Calculated properties

Compound; System; Functional; Remark; Core-level shift of N 1s, referenced to N bonded to 2 C and Hf in isolated HfCp(NMe2)3, mean of 3 such atoms [eV]
hydroxylated m-HfO₂(1̄11) slab with 2.3 singly coordinated and 2.3 bridge-bonded OH groups per nm² of surface; "N atom (in C6H18HfN3; bonded to 2 C and Hf) of the adsorbed product of the step O-H* + HfCp(NMe2)3 → O-Hf(NMe2)3* + CpH, surface coverage 0.76 nm⁻²"; HSE06 ΔSCF on r²SCAN+rVV10 geometries; "not checked against measurements; the product may have lower forms"; -0.13